Computed values

Q: What does harmonic transition-state theory on rev-vdW-DF2 give for the decomposition of surface-bound CHCHCCH(O)CH2CH2CC to surface-bound CCHCCH(O)CH2CH2CC and hydrogen adatom on Ir(100) (remark: this method missed its lab check on barriers)?
A: The log10 kf(200 °C) in s⁻¹ is 3.4, the log10 kf(300 °C) in s⁻¹ is 5.1, the log10 kf(400 °C) in s⁻¹ is 6.4 and the common logarithm of the rate constant of the back reaction in s⁻¹ per site, at 300 °C and unit coverages is 6.6.